First-principles data

Crystal	System	Method	Remark	Result
bare Mo(110) slab	reaction [C5H7O2]* + MoO2Cl2 → Cl* + [C5H7O2]MoO2Cl* at a full inhibitor layer of acetylacetone (enol) (bound by Hacac → C5H7O2* + ½ H2; 3.3 per nm²), supercell area of 1.54 nm²	r²SCAN+rVV10	not checked against measurements; an unconfirmed saddle; the adsorbed precursor is ionized, so this holds only at about one per cell	energy barrier with respect to the adsorbed state 1.44 eV
Ge(100)-(2×1):Cl with one Cl on each dimer atom	etch step (*Ge)GeCl3 + *Ge-Cl → *Ge-*Ge + GeCl4(g), where the two that stay were already bonded before the step (GeCl4 leaving, with a neighbour's Cl; once the site has reacted with 2 HCl), cell area 1.28 nm²	HSE06-D3(BJ)//r²SCAN+rVV10 with a ωB97M-V cluster correction	r2SCAN+rVV10 missed its lab check on barriers; includes the strain of a crowded layer	activation barrier 1.67 eV; reverse activation energy from the adsorbed products 0.86 eV
clean Si(001)-(2×1) under −1.5% biaxial strain	reaction Si2H6(g) → Si2H5* + H* (dissociative adsorption) at the two atoms of one dimer (bare Si and bare Si), surface supercell of 2.29 nm²	rev-vdW-DF2//r²SCAN+rVV10	r2SCAN+rVV10 missed its lab check on barriers	activation energy with respect to the adsorbed reactant 0.26 eV; transition state energy with respect to the isolated reactants -0.33 eV; reverse activation barrier Ea(rev) 1.95 eV; overall energy barrier (largest rise from any state to a later one) 0.26 eV
Ge(001)-(2×1)-Cl surface	reaction GeH4(g) + Cl* → H* + GeH3Cl(g) (exchange with a surface group; the two bonds swap partners) at a surface Sn atom next to Ge, surface supercell of 2.56 nm²	rev-vdW-DF2//r²SCAN+rVV10	not checked against measurements	activation energy with respect to the adsorbed reactant 1.22 eV; transition state energy with respect to the isolated reactants 1.09 eV; reverse activation energy from the adsorbed products 1.02 eV; overall activation energy, largest rise from any state to a later one, with desorption included 1.22 eV
a-Si₃N₄ surface model with 4.3 NH₂ sites and 4.3 NH sites per nm²	etch step (*N)2SiF2 + H2O(g) → (*N)SiF2(OH) + *NH (H2O breaking the Si-N back bond; once the site has reacted with 1 HF; the site also has a dative bond to *NH), at the Si that starts bonded to F at 1.64, F at 1.68, N at 1.86, N at 1.96 and N at 1.97 Å, whose 1.96 Å bond breaks, 1.16 nm² cell	rev-vdW-DF2//r²SCAN+rVV10	r2SCAN+rVV10 missed its lab check on barriers; a barrierless path may exist; a higher saddle may lie on the way; its edge-sharing tetrahedra may be unusually reactive; one patch of a glass that a learned potential made; one site of one small amorphous model; the saddle covers only a later part of the step; the surface is metastable, as it has a lower form	reaction barrier measured from the adsorbed initial state 1.22 eV; barrier height relative to the separated reactants 0.53 eV
m-HfO₂(1̄11) surface with mixed hydroxylation, 2.3 bridging and 2.3 terminal OH per nm²	reaction O-H* + AlMe3 → O-AlMe2* + CH4 (first ligand exchange), surface supercell of 1.31 nm²	ωB97M-V//r²SCAN+rVV10	r2SCAN+rVV10 missed its lab check on barriers	activation energy with respect to the adsorbed reactant 0.73 eV; transition state energy with respect to the isolated reactants -1.43 eV; reverse activation energy from the adsorbed products 1.81 eV
bare Ru(0001) slab	reaction PhPO3H2 → C6H6O3P* + H* (by C-H scission; PhPO3H2 = phenylphosphonic acid), supercell area of 1.01 nm²	r²SCAN+rVV10	this method missed its lab check on barriers	energy barrier with respect to the adsorbed state 0.82 eV; TS energy relative to separated reactants -3.03 eV
amorphous SiO₂ surface with an OH density of 4.1 nm⁻²	etch step (*O)3Si(OH) + HF(g) + MeOH(g) → (*O)3SiF + CH3OH(g) + H2O(g) (HF replacing OH, with MeOH as the proton's relay), site with one Si atom initially bonded to four O atoms (1.59, 1.61, 1.64, 1.65 Å), 1.45 nm² surface cell	ωB97M-V//r²SCAN+rVV10	r2SCAN+rVV10 missed its lab check on barriers; one patch of a glass that a learned potential made; one site of one small amorphous model; the surface is metastable, as it has a lower form	reaction barrier with respect to the adsorbed reactant 0.91 eV; TS energy relative to separated reactants -0.42 eV; reverse activation energy from the adsorbed products 0.50 eV
hydroxylated monoclinic ZrO₂ (1̄11) surface with a bridging OH density of 4.5 nm⁻²	reaction O-H* + MoCl5 → O-MoCl4* + HCl at a full inhibitor layer of acetylacetone (enol) (bound by Hacac + OH* → C5H7O2* + H2O; 3.0 per nm²), supercell area of 1.33 nm²	rev-vdW-DF2//r²SCAN+rVV10	not checked against measurements; an unconfirmed saddle; the adsorbed precursor is ionized, so this holds only at about one per cell	energy barrier with respect to the adsorbed state 2.00 eV
bare Cu(111) slab	reaction Ta(NMe2)5 → C10H29N5Ta* + H* (by C-H scission; Ta(NMe2)5 = pentakis(dimethylamido)tantalum), supercell area of 0.88 nm²	r²SCAN+rVV10	this method missed its lab check on barriers; crowded by its periodic images	energy barrier with respect to the adsorbed state 0.67 eV; TS energy relative to separated reactants -0.65 eV
model native oxide of Mo: a-MoO₃, 4.1 OH nm⁻²	reaction C3H9Si* + H2 → C3H10Si + H* at a full inhibitor layer of (dimethylamino)trimethylsilane (bound by SiMe3(NMe2) + H* → SiC3H9* + C2H7N; 2.7 per nm²), supercell area of 1.46 nm²	rev-vdW-DF2//r²SCAN+rVV10	r2SCAN+rVV10 missed its lab check on layers' densities and losses; one patch of a glass that a learned potential made	energy barrier with respect to the adsorbed state 2.28 eV; TS energy relative to separated reactants 2.31 eV; final-state energy with products adsorbed, relative to reactants at infinite separation 1.03 eV; E(separated products) − E(separated reactants) 1.49 eV; overall reaction energy, separated reactants to separated products (annealed surface) 1.03 eV; energy of desorption of the volatile product 0.46 eV
bare TiN(100)	reaction Ru(chd)(CO)3 → Ru(chd)(CO)2* + CO* (Ru(chd)(CO)3 = tricarbonyl(1,3-cyclohexadiene)ruthenium) at a full inhibitor layer of butanal (bound by butanal → C4H7O* + ½ H2; 5.6 per nm²), 1.78 nm² cell	optB88-vdW//r²SCAN+rVV10	not checked against measurements; a structure isn't fully relaxed; from a constrained structure, not a true saddle; its electronic state is in doubt	energy barrier with respect to the adsorbed state 5.41 eV